Simulation summary

| crystal | symmetry | case | method | remark | result |
|---|---|---|---|---|---|
| PdAuAgCu (110) | P4mm | 4.0 Å thick film | PET-MAD-S 1.6 (machine-learned potential) | - | surface energy 1.34 J/m² |
| CsPbTlBr6 (11-20) | P312 | 11.3 Å thick film | DFT (PBEsol) | - | surface energy 0.10 J/m² |
| Y3PSe2 | - | (10-10) film, about 14 Å thick ({211} on the underlying cubic axes), with Sc for the outermost Y | HSE06 hybrid DFT | - | work function 3.65 eV |
| MgSnAt4 | C2/m | two-dimensional (2D) nanosheet, 1 ML | rVV10 | - | ionization potential 5.44 eV |
| TiPdSi | Pnma | Pt incorporated on the Pd sublattice (PtPd), 1/8 substitution | HSE06 hybrid DFT | - | computed gap between filled and empty levels 0.022 eV |
| BaGa2Se4 | Cccm | - | r2SCAN meta-GGA | - | hole mass (harmonic mean over directions) 0.708 m_e; shear modulus (Hill average) 16.64 GPa; Young's modulus (Hill average) 41.98 GPa; Poisson's ratio (Hill average) 0.262; longitudinal speed of sound in a polycrystal 3.285 km/s; transverse speed of sound in a polycrystal 1.866 km/s |
| Si5C | Cmc21 | - | vdW-DF-cx | - | density of states within about 0.4 eV of the Fermi level 0.090 states/eV per atom |
| La2Ir3AgSb4 | C222 | As incorporated on the Sb sublattice (AsSb) (site 3 of 3), 1/12 substitution | r2SCAN meta-GGA | - | density of states within about 0.4 eV of the Fermi level 0.443 states/eV per atom |
| Ba3Sr3Ca | P63/m | - | DFT (PBEsol) | without LO-TO splitting | top optical phonon 108 cm⁻¹ |
| Co3Pd2 | P3m1 | Fe substituting for Co (site 6 of 6), 5.56% Fe | DFT (PBEsol) | - | lattice constant a 2.617 Å; lattice constant c 20.80 Å; mean distance from the doped site to its 12 nearest neighbours 2.617 Å; change in volume per atom 0.271 % |
| Pd6CuAl2 | Fmmm | (001) surface, 12.1 Å film | HSE06 hybrid DFT | - | density of states within about 0.2 eV of the Fermi level 0.213 states/eV per atom |
| ZrCoGe (001) | Pnma | 3.6 Å thick film | SOGGA | - | density of states within about 0.2 eV of the Fermi level 1.133 states/eV per atom |
| Ta3Al2 | P4/mbm | - | DFT-LDA | - | computed band gap 0.00 eV |
| cubic perovskite SrGeO3 | - | Zr incorporated on the Sr sublattice (ZrSr), 1/8 substitution | DFT (PBEsol) | - | substitution energy 1.00 eV |
| Al2BP2As (100) | I-4m2 | 3.6 Å thick film | HSE06 hybrid DFT | - | computed smallest direct gap 2.462 eV |
| GaAlAsSb | Pmm2 | - | DFT-LDA | doubtful: it includes the strain energy of another functional's geometry | energy of formation -0.25 eV per atom |